Fe$_{3}$Zn (Immm)
functional: WC
remark: doubtful: it includes the strain energy of another functional's geometry
relative total energy (Fm-3m phase taken as zero): -22.67 meV atom⁻¹

Rb2CaHgF6 (Fm-3m)
functional: PET-MAD-S 1.6 (machine-learned potential)
E$_{f}$: -2.97 eV atom⁻¹

WPd$_{3}$ (Pm-3m)
functional: PBEsol+DMFT
long-time d-shell moment in the paramagnet (maximum over sites): 0.038 Bohr magnetons
largest equal-time local magnetic moment of any d shell: 0.779 Bohr magnetons
effective mass enhancement: 1.018

Mn$_{2}$Fe$_{5}$Ni$_{3}$ (P2/m)
functional: rev-vdW-DF2
remark: doubtful
net magnetic moment μ: 0.88 μB/atom

Sc$_{2}$InS (R-3m), ε_[1-100] = +1.5%, uniaxial
functional: LDA
near-Fermi-level density of states (DOS, window half-width ≈ 0.2 eV): 0.488 states/eV per atom
⟨v$_{F}$⟩: 3.993 10⁵ m/s
E$_{strain}$: 1.494 meV atom⁻¹
applied uniaxial stress (σ > 0 for tension): 1.547 GPa

CdPbAs$_{2}$ (Ama2)
functional: HSE06
near-Fermi-level density of states (DOS, window half-width ≈ 0.4 eV): 0.095 states/eV per atom

ZrSn$_{3}$S$_{7}$Se (R3m)
functional: PBEsol
E$_{f}$: -0.65 eV atom⁻¹

rorisite (CaFCl), under biaxial strain of +2.4% in the (001) plane
functional: r2SCAN
remark: without LO-TO splitting
highest optical phonon frequency at Γ: 336 1/cm

SrBa$_{3}$Ti$_{4}$O$_{12}$ (Amm2)
functional: optB88-vdW
remark: doubtful: it includes the strain energy of another functional's geometry
E$_{f}$: -3.67 eV atom⁻¹

ordered CdSe$_{0.5}$Te$_{0.5}$ (P-4m2), ε_[100] = +3%, uniaxial
functional: PBEsol+D3(BJ)
calculated bandgap energy: 0.44 eV

NpAl$_{3}$ (Pm-3m), uniaxially strained by +4.5% along [110], zero transverse strain
functional: SCAN+rVV10
remark: not the ground state
net magnetic moment μ: 1.06 μB/atom

In2Ga2P3As (Pm), +1.5% biaxial strain in the (001) plane, other dimensions held
functional: HSE06@PBE
calculated smallest direct gap: 0.799 eV

Ag$_{2}$CaBr$_{4}$ (C2/m)
functional: r2SCAN
Debye temperature from elastic constants: 130.7 K

Ga2SeSTe (Cc, monoclinic)
functional: HSE06
calculated bandgap energy: 2.77 eV

VSe5 (Cmcm), no spin
functional: rev-vdW-DF2
average volume per atom: 23.3 Å^3/atom

Nb5Pb (Cmmm)
functional: HSE06
remark: without LO-TO splitting
highest optical phonon frequency at Γ: 236 1/cm

Sn3CdS4 (Pm-3m)
functional: PET-OMat-S (machine-learned potential)
G$_{H}$: 26.96 GPa
Young's modulus (Voigt–Reuss–Hill average): 69.96 GPa
C11: 127.1 GPa
C12: 22.93 GPa
C44: 16.78 GPa
isotropic Poisson ratio (VRH): 0.298

cubic BaTiO$_{3}$ (Pm-3m), under biaxial strain of -2.4% in the (001) plane
functional: LDA
remark: doubtful
directionally averaged hole effective mass (harmonic mean): 1.124 m_e

cubic double perovskite Sr$_{2}$AlNbO$_{6}$, ε_[111] = +1.2%, uniaxial
functional: PBEsol
remark: doubtful
directionally averaged hole effective mass (harmonic mean): 1.140 m_e

LaScO$_{2}$Se (Cmcm), uniaxially strained by +3.6% along [100], zero transverse strain
functional: HSEsol
calculated smallest direct gap: 2.950 eV

CoInAlSe$_{4}$ (I-4)
functional: PBEsol
average electron effective mass: 0.97 m_e

Ca$_{3}$AsClBr$_{2}$ (P4/mmm)
functional: HSE06
calculated smallest direct gap: 2.587 eV
directionally averaged hole effective mass (harmonic mean): 0.418 m_e

Sc3Ag3ReSe8 (R-3m, rhombohedral)
functional: PET-OMat-S (machine-learned potential)
bulk elastic modulus: 49 GPa

B$_{6}$As$_{5}$Sb (Pm), under biaxial strain of -2% in the (100) plane
functional: HSE06
lattice parameter a: 5.985 Å
length of lattice vector b: 3.359 Å
c-axis lattice parameter: 8.233 Å
theoretical density: 5.631 g/cm^3
average nearest-neighbour interatomic distance: 2.046 Å
shortest As–neighbor distance in the first coordination shell: 2.019 Å